First-principles data

r2SCAN+U predicts that MnFe3Cr2(PO4)6 (space group P1) has a CBM effective mass of 10.00 m0.
r2SCAN+rVV10 gives C16H15NOS (space group Cc, No. 9) a CBM effective mass of 4.50 m0.
HSE gives Ba4Ir3O10 (space group Cmce, No. 64) a CBM effective mass of 3.40 m0.
r2SCAN+rVV10 predicts that Fr2SiS4 (space group C2/m, No. 12) has a CBM effective mass of 2.20 m0.